First-principles data

[HSE06+D3, of the electrons alone, at long wavelengths] Ni2In-type barium hydride: real part of the refractive index = 2.026, birefringence = 0.177
[r2SCAN, of the electrons alone, at long wavelengths] KBiTi2O6 in P1: real part of the refractive index = 2.359, birefringence = 0.140
[r2SCAN, of the electrons alone, at long wavelengths] RaB2C2 in I4/mcm: real part of the refractive index = 3.730, birefringence = 1.371
[r2SCAN, of the electrons alone, at long wavelengths] sodium gallate in Pna2_1: real part of the refractive index = 1.703, birefringence = 0.023
[r2SCAN, of the electrons alone] Ta2KCsS6 in P1: real part of the refractive index = 2.173, birefringence = 0.567
[r2SCAN, of the electrons alone, at long wavelengths] sodium tetrafluoroborate in I4_1/a: real part of the refractive index = 1.350, birefringence = 0.001; vs experiment: NaBF4 (ferruccite): refractive index = 1.3012 (at 589 nm, orthorhombic)
[r2SCAN, of the electrons alone, at long wavelengths] potassium oxalate in Cmmm: real part of the refractive index = 1.523, birefringence = 0.193
[r2SCAN, of the electrons alone, at long wavelengths] BaB2O3F2 in P321: real part of the refractive index = 1.660, birefringence = 0.023
[r2SCAN, of the electrons alone, at long wavelengths] sodium hexafluoroantimonate in R-3: real part of the refractive index = 1.364, birefringence = 0.004
[PBEsol, of the electrons alone] La2KCsO4 in Pm: real part of the refractive index = 1.998, birefringence = 0.116
[r2SCAN, of the electrons alone, at long wavelengths] CaBa2F6 in Immm: real part of the refractive index = 1.506, birefringence = 0.006
[r2SCAN, of the electrons alone, at long wavelengths] orthorhombic AgSCN in Pnnm: real part of the refractive index = 1.919, birefringence = 0.255
[r2SCAN, of the electrons alone, at long wavelengths] RhSbAs in P2_1/c: real part of the refractive index = 5.093, birefringence = 0.551
[r2SCAN, of the electrons alone, at long wavelengths] α-cristobalite GeO2 in P41212: real part of the refractive index = 1.667, birefringence = 0.005; vs experiment: GeO2 (hexagonal, P3121): size of the birefringence = 0.04; GeO2 (quartz, P3121): refractive index = 1.735
[r2SCAN, of the electrons alone, at long wavelengths] tungsten oxytribromide in C2/m: real part of the refractive index = 2.382, birefringence = 0.697
[r2SCAN, of the electrons alone] CdAc2Tl2Se5 in P3m1: real part of the refractive index = 2.580, birefringence = 0.012